Calculated properties

r2SCAN+U gives Mg14NiCoO16 (space group Pmmm, No. 47) (calculated at 300 K) a lattice thermal conductivity within one 100 nm grain (a) of 16 W/(m K), a lattice thermal conductivity within one 100 nm grain (b) of 15 W/(m K) and a lattice thermal conductivity within one 100 nm grain (c) of 13 W/(m K).

r2SCAN+U gives Cs2NaCoF6 (space group C2/m, No. 12) an isochoric specific heat at 298 K of 0.484 J/(g K).